Simulation summary

formula	symmetry	functional	enthalpy of formation [eV atom⁻¹]
VRh5Zn4	P4/mmm	r2SCAN	-0.47
monoclinic Pd₅Te₂	C2/c, no. 15	r2SCAN	-0.27
rhombohedral SrNi₂In	R3m, no. 160	r2SCAN	-0.15
tetragonal Cs₄Pb₃Cl₁₀	I4/mmm, no. 139	r2SCAN+rVV10	-1.87
Ca3RhSi3	Cmcm	r2SCAN	-0.67
hexagonal Mg₆RhIn₂	P6̄2m, no. 189	r2SCAN	-0.26
tetragonal ZrInGa₂	P4/mmm, no. 123	r2SCAN	-0.38
monoclinic Tl₂DyHoSe₄	P2/m, no. 10	r2SCAN+rVV10	-1.61